Simulation summary

We ran PBEsol on Ge diffusion along the Ru(0001)/Ti-terminated TiN(111) coincidence interface (coincidence-site match of 16:13 surface cells, θ = 13.9°, TiN strain 0.3%, 0.3%) (remark: the same calculation in r2SCAN missed its lab check; an idealized interface) and found that its migration barrier of the pair of substitutional Ge and a vacancy on Ru sites (along [2-1-10]) is 2.31 eV and its migration barrier of the pair of substitutional Ge and a vacancy on Ru sites (along [01-10]) is 2.31 eV.